aqueous-phase Si–N bond cleavage by H2O in the silicon nitride model cluster SiF$_{3}$-NHSiH$_{3}$ (associative path, 1 extra explicit water, pure water) was studied in PBE0-D3(BJ)/SMD//B3LYP-D4 (remark: this method missed its lab check; the change with temperature is unreliable; ωB97M-V's Si-N barriers are far below those from measured etch rates), where its common logarithm of the transition-state theory (TST) rate per bond per second in pure water at 80 °C equals 3.2 and its common logarithm of the transition-state theory (TST) rate per bond per second in pure water at 160 °C equals 3.4.
The reaction Si-O + HBr → Si-Br + H-O of one molecule with one Si-O bond in amorphous SiO2 with one OH group to six Si (modelled as Si36O75H6) (at one 1.59 Å bond picked as typical, with the attacked Si bonded to 4 O, and the leaving O to 2 Si at an angle of 172° to the bond) was studied in transition-state theory on r²SCAN+rVV10 (remark: not checked against measurements; the glass is a bond-switching model; rough, as the saddle's unstable mode wasn't resolved; the attacked bond doesn't fully break; no tunnelling or back reaction), where its log10 of the frequency factor in s⁻¹ at 25 °C, zero-point term included equals 11.2, its log10 rate coefficient (s⁻¹, molecule already at the bond, 400 °C) equals 3.5, its log10 of the rate in s⁻¹, normalized per bond, at the equilibrium gas loading for 1 bar and 400 °C equals -8.3, its log10 of the frequency factor in s⁻¹ at 400 °C, zero-point term included equals 11.8, its log10 rate coefficient (s⁻¹, molecule already at the bond, 900 °C) equals 7.2 and its log10 of the rate in s⁻¹, normalized per bond, at the equilibrium gas loading for 1 bar and 900 °C equals -2.7.